Computed values

crystal, symmetry, system, functional, remark, result
Y3Ni2Ag3, P-62m, +2% biaxial strain in the (0001) plane, MS1, -, theoretical electronic band gap 0.0 eV
MoPt3, Pm-3m, "+1.5% biaxial strain in (001), no Poisson relaxation", AM05, doubtful, Fermi-surface average of vF 2.925 10⁵ m/s
ordered Hg0.5Zn0.5Te, Pm, -, r2SCAN, -, theoretical electronic band gap 0.5 eV
YCoMn, Pmma, -, PBEsol, -, compression modulus 129 GPa
YNiMn, Pmma, -, HSE06, doubtful: it includes the strain energy of another functional's geometry, formation enthalpy 0.7 eV atom⁻¹
CaInNO, Pca21, -, HSE06, -, formation enthalpy -1.3 eV atom⁻¹
La5Sn2O12, C2/m, -, r2SCAN+rVV10, -, formation enthalpy -3.1 eV atom⁻¹
IrPdGe, P4/nmm, under biaxial strain of -1% in the (100) plane, PET-OMAD-S (machine-learned potential), -, "strain energy per atom 2.455 meV atom⁻¹; average in-plane normal stress (+ tensile, − compressive) -2.542 GPa"
Sr2Sb2O7, C2/m, -, PET-OMat-S (machine-learned potential), -, shear modulus (VRH average) 21.46 GPa; isotropic Young's modulus in the Voigt–Reuss–Hill (VRH) scheme 58.52 GPa; Poisson's ratio from the Hill-averaged bulk and shear moduli 0.364; vL (polycrystal) 4.821 km/s; transverse sound velocity vt of the polycrystalline aggregate 2.230 km/s; Debye temperature derived from elastic moduli 282.4 K
Cu5Zn4In, P4/mmm, -0.8% axial strain in the [110] direction, r2SCAN, -, lattice constant a 3.004 angstrom; c 14.66 angstrom; calculated density 8.712 g/cm³; mean nearest-neighbour (NN) spacing 2.549 angstrom; minimum first-shell distance around In 2.781 angstrom; maximum distance from In to its first-shell neighbors 3.170 angstrom
Fe2CoB2, Immm, -, PBEsol, -, formation enthalpy -0.3 eV atom⁻¹
Nb7Pt, I4/mmm, -, LDA, -, theoretical electronic band gap 0.0 eV